clean amorphous Al₂O₃ surface, one impact of a neutral 35 eV Ar atom, 0 K slab, normal-incidence trajectory whose line lies 0.79 Å from O 0.6 Å under the top and 0.88 Å from Al 1.2 Å under the top
functional: r2SCAN molecular dynamics
remark: not checked against measurements; one trajectory, not a mean; a learned potential made the glass
reflected Ar kinetic energy: 1.98 eV
fraction of incident energy retained by the reflected Ar: 5.6 %
polar exit angle θf of scattered Ar, measured from the normal: 46 degrees
angle between the incoming and outgoing velocity vectors of the reflected argon: 134 degrees

β-Si3N4(0001) with 6.0 NH2 and 6.0 NH per nm², after adding 5.3 HCl per nm², one impact of a neutral 25 eV Ar atom, incident along the normal, aimed at a point 0.1 Å from the highest Si atom, on a line that passes 1.22 Å from H 4.1 Å above the top and 0.33 Å from H 3.1 Å above the top, slab at 0 K
functional: r2SCAN molecular dynamics
remark: not checked against measurements; the total energy wasn't well conserved; one trajectory, not a mean
reflected Ar kinetic energy: 3.71 eV
fraction of incident energy retained by the reflected Ar: 14.8 %
rotational and vibrational kinetic energy of the NH4 (loose before the impact) ejected from the front (as it comes clear): 0.73 eV
energy along the normal that the NH4 (loose before the impact) ejected from the front lacks to escape: 2.71 eV
lateral kinetic energy of the NH4 (loose before the impact) ejected from the front (as it comes clear): 0.33 eV

hydroxylated monoclinic HfO2(-111), with 2.3 terminal OH, 2.3 bridging OH and 2.3 H2O per nm², one impact of a neutral 50 eV Ar atom, incident along the normal, aimed at a point 0.1 Å from the highest Hf atom, on a line that passes 1.78 Å from O 1.0 Å below the top and 0.10 Å from Hf 2.1 Å below the top, slab at 0 K
functional: r2SCAN molecular dynamics
remark: not checked against measurements; the pseudopotentials make the closest collision's repulsion too high; the total energy wasn't well conserved; one trajectory, not a mean
reflected Ar kinetic energy: 21.24 eV
fraction of incident energy retained by the reflected Ar: 42.5 %